First-principles data

Hf3VP4 (P3m1) was studied in LDA, where its electronic density of states near the Fermi level (within about 0.2 eV) equals 0.561 states/eV per atom.

Within HSE06, Pd3Ag (Pm-3m) (-2.25% biaxial strain in the (001) plane, other dimensions held) is found to have an electronic density of states near the Fermi level (within about 0.2 eV) of 0.709 states/eV per atom, a strain energy of 16.36 meV atom⁻¹ and an average in-plane stress (σ_xx + σ_yy)/2 (tensile > 0) of -8.148 GPa.

Within BEEF-vdW, MoPt2 (Immm) (-1.5% axial strain in the [100] direction) is found to have an electronic density of states near the Fermi level (within about 0.2 eV) of 0.667 states/eV per atom, a mean carrier speed at the Fermi energy of 4.918 10⁵ m/s, a strain energy of 3.640 meV atom⁻¹ and an applied uniaxial stress (σ > 0 for tension) of -5.211 GPa.

Nb2GeC MAX phase was studied in PBEsol, where its electronic density of states near the Fermi level (within about 0.2 eV) equals 0.386 states/eV per atom.

Within optB86b-vdW, C11b Zr2Pd is found to have an electronic density of states near the Fermi level (within about 0.2 eV) of 0.699 states/eV per atom and a mean carrier speed at the Fermi energy of 4.127 10⁵ m/s.

Cu2Si (P-62m) (on the lattice of Pd2Si) was studied in r2SCAN+rVV10, where its electronic density of states near the Fermi level (within about 0.2 eV) equals 0.407 states/eV per atom.

ZrNiAl-type LaPdSn (+4.5% axial strain in the [11-20] direction) was studied in r²SCAN, where its electronic density of states near the Fermi level (within about 0.2 eV) equals 0.270 states/eV per atom, its strain energy equals 13.13 meV atom⁻¹ and its applied uniaxial stress (σ > 0 for tension) equals 3.820 GPa.

Within r²SCAN, Hf2Ti2C (P-3m1) is found to have an electronic density of states near the Fermi level (within about 0.2 eV) of 0.646 states/eV per atom.